Simulation summary

trigonal AlO6TeTl(03-32) surface (space group P321) by r2SCAN => surface energy 1.24 J/m2
BeTiN2 (space group Pna21), (001) surface by r2SCAN (remark: may be polar) => surface energy 2.02 J/m2